DFT results

Crystal, Space group, Theory, Result
MnAlBO5, P4/nmm, r2SCAN+U, magnetic moment 0.0 μB per atom
LaY3H6 (lanthanum yttrium hydride), R-3m, r2SCANh, cell volume per atom 14 Å³/atom